{"compound": "Hf4CoPd11", "space_group": "C2/m", "method": "DFT (r2SCAN)", "remark": "the magnetic order is undecided", "magnetic moment per atom [μB per atom]": 0.06}
{"compound": "Fe2TiAl", "space_group": "Fm-3m", "observed": "Fe2TiAl (phase not stated): saturation moment per atom = 0.0275 μB (4.2 K)", "method": "DFT-PBEsol", "max. atomic moment [μB]": 0.57, "volume magnetization μ0M [T]": 0.22, "abs((N_↑ − N_↓)/(N_↑ + N_↓)) at EF [%]": 83, "ferromagnetic stabilization energy relative to the lowest competing magnetic order [meV per magnetic atom]": 19}